* Li2MgPtSi in R3m: r2SCAN net magnetic moment μ 0.00 Bohr magnetons per atom
* CsAlTiO4 in F-43m: PBEsol net magnetic moment μ 0.00 Bohr magnetons per atom
* AlOF in Pnma: PBE net magnetic moment μ 0.00 Bohr magnetons per atom
* MnNb4N5 in Cm, no. 8: r2SCAN net magnetic moment μ 0.00 Bohr magnetons per atom
* LiBC2O4F2 in Cmcm, no. 63: r2SCAN net magnetic moment μ 0.00 Bohr magnetons per atom
* Sc5Be6Si6 in P-31m, no. 162: PBE net magnetic moment μ 0.00 Bohr magnetons per atom
* Ba4TiPo3O12 in R3: HSE06 net magnetic moment μ 0.00 Bohr magnetons per atom
* Li2Sr2AlN3 in P3m1: r2SCAN+rVV10 net magnetic moment μ 0.00 Bohr magnetons per atom
* YMgCo4 in F-43m: r2SCAN net magnetic moment μ 0.93 Bohr magnetons per atom
* Zr5Pb3 in P6_3/mcm, no. 193: PBE net magnetic moment μ 0.00 Bohr magnetons per atom
* Fe2NiRh in Pm-3m, no. 221: r2SCAN net magnetic moment μ 2.04 Bohr magnetons per atom
* KAgS in P4/nmm, no. 129: r2SCAN+rVV10 net magnetic moment μ 0.00 Bohr magnetons per atom
* CsMg4Bi3 in P4/mmm, no. 123: r2SCAN+rVV10 net magnetic moment μ 0.00 Bohr magnetons per atom
* CrMn3B4 in Pm, no. 6: PBE net magnetic moment μ 0.74 Bohr magnetons per atom
* TlNiCo3O8 in C2/m: r2SCAN+U net magnetic moment μ 0.00 Bohr magnetons per atom
* CsRa2Br5 in I4/mcm, no. 140: PBE net magnetic moment μ 0.00 Bohr magnetons per atom
* Mg4CoO5 in I4/m: r2SCAN net magnetic moment μ 0.00 Bohr magnetons per atom
* Cs3LiSi5 in P4mm, no. 99: r2SCAN net magnetic moment μ 0.00 Bohr magnetons per atom
* AlPO4 in R-3m, no. 166: r2SCAN+rVV10 net magnetic moment μ 0.00 Bohr magnetons per atom
* LiPr2IrO6 in P2_1/c, no. 14: r2SCAN (remark: 4f moments left out; the magnetic order is undecided) net magnetic moment μ 0.20 Bohr magnetons per atom
* RbAl2I7 in I4_1, no. 80: PBE net magnetic moment μ 0.00 Bohr magnetons per atom
* Cs3FeO5 in I4/mcm, no. 140: r2SCAN+U (remark: the magnetic order is undecided) net magnetic moment μ 0.11 Bohr magnetons per atom
* URuP in Pnma, no. 62: r2SCAN net magnetic moment μ 0.00 Bohr magnetons per atom
* CdBe4Te5 in I-4, no. 82: r2SCAN net magnetic moment μ 0.00 Bohr magnetons per atom
* CoF4 in P3, no. 143: r2SCAN+U (remark: the magnetic order is undecided) net magnetic moment μ 0.20 Bohr magnetons per atom
* Cs2VCl5 in P4/mmm, no. 123: r2SCAN+U+rVV10 net magnetic moment μ 0.00 Bohr magnetons per atom
* TlTiTe2 in R3m, no. 160: r2SCAN+rVV10 (remark: the magnetic order is undecided) net magnetic moment μ 0.24 Bohr magnetons per atom
* VSO4 in Cmcm: r2SCAN+U net magnetic moment μ 0.00 Bohr magnetons per atom
* Bi2NiFeO6 in P4mm, no. 99: r2SCAN+U net magnetic moment μ 0.00 Bohr magnetons per atom
* MnRuAl in P4mm, no. 99: r2SCAN net magnetic moment μ 0.02 Bohr magnetons per atom
* KNaPtTe2 in Pmmn, no. 59: r2SCAN+rVV10 net magnetic moment μ 0.00 Bohr magnetons per atom
* Ba3Fe2O7 in Cmcm, no. 63: r2SCAN+U (remark: the magnetic order is undecided) net magnetic moment μ 0.67 Bohr magnetons per atom